Calculated properties

ordered Sn0.5Si0.5Se2 in C2, monoclinic | PBE+D3 | electron effective mass m*: 0.39 mₑ
GeZrTa2O8 in P-4m2 | PBE | electron effective mass m*: 0.77 mₑ
KMoIn2F6 in Fm-3m, cubic | PBE | electron effective mass m*: 0.52 mₑ
LiBiO3 in R-3c | PBE | electron effective mass m*: 0.47 mₑ